PBEsol on HSE06 geometries predicts that the Y_Al–V_O center in sapphire (alumina) (defect charge -1, electron spin 1/2, point symmetry ~C1) has a total net spin on aluminum atoms of 0.38 electrons, a total net spin on oxygen atoms of 0.27 electrons and a total net spin on yttrium atoms of 0.35 electrons.

PBEsol on HSE06 geometries predicts that C on N's site next to Ca on Al's site in wurtzite AlN [P63mc] (charge +1, spin 1/2, about Cs symmetry) (remark: this charge is never the stable one) has a total net spin on aluminum atoms of 0.02 electrons, a total net spin on carbon atoms of 0.00 electrons, a total net spin on calcium atoms of 0.05 electrons and a total net spin on nitrogen atoms of 0.94 electrons.